Computed values

1. 4H-SiC, $\mathrm{C_{i}}$–$\mathrm{O_{i}}$ center, 4H polytype, charge -2, C1 symmetry: RPBE at r2SCAN's lattice C–O bond length at the defect 1.432 angstrom
2. clean (001)-oriented monoclinic HfO$_{2}$ surface, C atom (in C5HF6O2; bonded to O and 2 C) of reacted hexafluoroacetylacetone (enol) (split into C5HF6O2 (on Hf and O) and H (on O)), coverage 0.95 per nm²: r2SCAN+rVV10 (remark: the surface is metastable, as it has a lower form; other products may be lower) d_C-O 1.34 angstrom, shortest C-C bond distance 1.34 angstrom, longest C–C bond length 1.51 angstrom, height above the topmost non-hydrogen atom of the adsorbate-free surface 2.1 angstrom
3. monoclinic ZrO$_{2}$ in P2$_{1}$/c, No. 14, $\mathrm{C_{O}}$–$\mathrm{Sr_{Zr}}$ center, charge -2, at a 4-fold site of O, C1 symmetry: HSE06 at r2SCAN's lattice (remark: the structure may be metastable in r2SCAN) C–O bond length at the defect 1.530 angstrom
4. ZrHfO$_{4}$ in Pc, No. 7, $\mathrm{C_{O}}$–$\mathrm{La_{Zr}}$ center, polar orthorhombic phase, Hf and Zr in alternate (001) planes, charge 0, at a 3-fold site of O, C1 symmetry: PBEsol at r2SCAN's lattice C–O bond length at the defect 1.427 angstrom
5. bare (111)-oriented platinum surface, C atom (in C5MoO5; bonded to O, and to 3 Pt of the surface) of reacted Mo(CO)6 (split into C5MoO5 (on Pt) and CO (on Pt)), coverage 0.94 per nm²: r2SCAN+rVV10 (remark: other products may be lower) d_C-O 1.23 angstrom, shortest adsorbate–surface C–Pt distance 2.04 angstrom, maximum bond length r$_{max}$(C–Pt_surf) 2.10 angstrom, height above the topmost non-hydrogen atom of the adsorbate-free surface 1.3 angstrom
6. W(110)-(2×1) with 0.5 ML of O in threefold hollow sites, C atom (in C5MoO5; bonded to O and Mo; one of 5 alike) of reacted Mo(CO)6 (split into C5MoO5 (on O) and CO (on W)), coverage 0.88 per nm²: r2SCAN+rVV10 (remark: other products may be lower) d_C-O 1.14 angstrom, d_C-Mo 2.08 angstrom, height above the topmost non-hydrogen atom of the adsorbate-free surface 2.6 angstrom
7. hydroxylated (001) face of anatase-phase TiO$_{2}$ bearing 4.7 terminal OH groups per square nanometer, C atom (in C4H9O; bonded to O and 3 C) of the adsorbed product of the step OH* + tBuOH → OtBu* + H2O, coverage 0.78 per nm²: r2SCAN+rVV10 (remark: the real surface's full reconstruction is left out; the product may have lower forms) d_C-O 1.46 angstrom, bond length d(C-C) 1.52 angstrom, height above the topmost non-hydrogen atom of the adsorbate-free surface 1.6 angstrom